Simulation summary

Pu2NCl3 [Iba2, No. 45] / r2SCAN+U / ΔE_f: -2.2 eV per atom
C19H14NP [P-1, No. 2] / r2SCAN+rVV10 / ΔE_f: 0.1 eV per atom
YbAlAsO [Pmc21, No. 26] / r2SCAN meta-GGA / ΔE_f: -2.0 eV per atom
Sr4CaRu3O12 [Im-3m, No. 229] / r2SCAN meta-GGA / ΔE_f: -2.2 eV per atom
V14MoAl [P4/mmm] / r2SCAN meta-GGA / ΔE_f: -0.1 eV per atom
Ti2VB2 [Immm, No. 71] / r2SCAN meta-GGA / ΔE_f: -0.6 eV per atom
NaTlMn2I8 [P-3] / r2SCAN+U+rVV10 / ΔE_f: -0.6 eV per atom
YCo2NiGa4 [R-3m] / r2SCAN meta-GGA / ΔE_f: -0.4 eV per atom
Rb3HgZn2F9 [P-3m1, No. 164] / r2SCAN meta-GGA / ΔE_f: -2.6 eV per atom
cesium nickel ferrocyanide [Fm-3m, No. 225] / r2SCAN meta-GGA / ΔE_f: -0.2 eV per atom
CeCuAl3 [I4mm, No. 107] / r2SCAN meta-GGA / ΔE_f: -0.5 eV per atom
CsScH2As2O8 [P-1, No. 2] / r2SCAN meta-GGA / ΔE_f: -1.9 eV per atom
Sr2RhCu3Sb4 [P-4m2, No. 115] / r2SCAN meta-GGA / ΔE_f: -0.5 eV per atom
VFe4Zn [F-43m, No. 216] / r2SCAN meta-GGA / ΔE_f: 0.0 eV per atom
Zr2Mn2In [Cmmm, No. 65] / r2SCAN meta-GGA / ΔE_f: -0.1 eV per atom
Nb5Si [Cmmm, No. 65] / r2SCAN meta-GGA / ΔE_f: -0.2 eV per atom
Na2HoIO6 [P21/c, No. 14] / r2SCAN meta-GGA / ΔE_f: -1.9 eV per atom
CoRhIrPt [P4mm, No. 99] / r2SCAN meta-GGA / ΔE_f: 0.0 eV per atom
CoCrN2 [R3m, No. 160] / r2SCAN meta-GGA / ΔE_f: -0.3 eV per atom
HgThF6 [Fm-3m, No. 225] / r2SCAN meta-GGA / ΔE_f: -3.2 eV per atom
Sc6GaAl2 [P42/mnm] / r2SCAN meta-GGA / ΔE_f: -0.4 eV per atom
Cu7Zn5 [Cm] / r2SCAN meta-GGA / ΔE_f: -0.1 eV per atom
C6H12N2S4 [C2/m, No. 12] / r2SCAN+rVV10 / ΔE_f: 0.0 eV per atom
Al2PuCmO6 [Cm, No. 8] / r2SCAN+U / ΔE_f: -3.5 eV per atom